Calculated properties

Formula  Symmetry  System  measured  Theory  Remark  Result
SiSb4Se7  P-3m1  -  -  LDA  -  calculated electronic band gap 0.0 eV
Cd1 Cu2 S4 Si1  Pmn2₁  +1.5% biaxial strain in the (010) plane  unstrained Cd1 Cu2 S4 Si1 (orthorhombic, Pmn21): band gap = 2.45 eV  PBEsol0  -  calculated direct band gap 2.866 eV
Ba3 O1 Si1  Pm3̄m  -  -  LDA  -  Voigt–Reuss–Hill shear modulus 29.04 GPa; E_VRH 72.63 GPa; C11 97.61 GPa; C12 23.99 GPa; C44 24.77 GPa; polycrystalline Poisson's ratio ν (Hill average) 0.251
Nb1 O11 Pb1 Ta1 V2  R3m  -2% biaxial strain in the (0001) plane  -  HSE06  -  calculated direct band gap 3.837 eV
magnesium titanium tantalum oxide (MgTi₂TaO₆)  R3  +0.8% biaxial strain in the (0001) plane  -  PBEsol+DMFT  -  highest long-lived on-site d-electron moment in the paramagnetic (PM) phase 0.849 μB; highest instantaneous on-site magnetic moment of the d electrons 1.552 μB; effective mass enhancement 1.939
Ag1 O7 S2 Ta1  Cmcm  -  -  DD-r2SCANH  -  strong-absorption onset (α = 10 μm⁻¹) 5.970 eV; reflectivity at 589 nm 9.548 %; refractive index at 589 nm 1.894; imaginary refractive index (589 nm) 0.000; refractive index at 193 nm 2.399; imaginary refractive index (193 nm) 0.343
Hf-Ag-Zn compound HfAgZn₂  Fm3̄m  -  -  r2SCAN  -  density 10.61 g cm⁻³; ⟨dNN⟩ 2.768 angstrom; unit cell dimension a 6.392 angstrom; mean distance between the hafnium site and the 8 closest atoms 2.768 angstrom
C6 Ge1 Si5  P4̄m2  -  -  GFN1-xTB (tight binding)  -  cell volume per atom 11 Å^3/atom
LiMgPtSb  F-43m  -  -  HSE06  -  polycrystalline Poisson's ratio ν (Hill average) 0.339; polycrystalline longitudinal sound velocity 4.035 km s⁻¹; vt (polycrystal) 1.990 km s⁻¹; Debye characteristic temperature from elastic data 259.2 K
ordered Y₂Ga₀.₅Sc₀.₅N₃  C2/m  -  -  r2SCAN  -  formation energy per atom -1.6 eV per atom
Co-Pt-Ni compound Co₄Pt₃Ni  Immm  -  -  EAM (force field)  without LO-TO splitting  highest phonon wavenumber at q = 0 (without LO–TO splitting) 264 cm-1
ordered Sr₀.₂₅Ca₀.₇₅O  Pm3̄m  -  -  SevenNet-l3i5 (machine-learned potential)  -  formation energy per atom -2.9 eV per atom